When Pt on Si's site next to interstitial F in diamond cubic Si (Fd-3m) (net spin 0 μB at charge +1 and 1 μB at charge 0, in a metastable form at charge 0) is calculated with DD-r2SCAN (remark: it has rearranged away from the named sites), the transition level above valence band (+1/0) is 0.82 eV and the transition level below conduction band (+1/0) is 0.33 eV.